Formula, Symmetry, System, Theory, Result
MgZn3Se2Te2, P3m1, -1.2% biaxial strain in the (0001) plane, vdW-DF2, "energy relative to the unstrained cell 2.259 meV/atom; mean in-plane stress, positive in tension -0.990 GPa"
NiAu7, #225, -, PET-OMat-S (machine-learned potential), shear modulus (Hill average) 14.70 GPa; Young's modulus (Hill average) 42.63 GPa; elastic constant C11 150.3 GPa; elastic constant C12 136.9 GPa; elastic constant C44 24.70 GPa; Poisson's ratio (Hill average) 0.450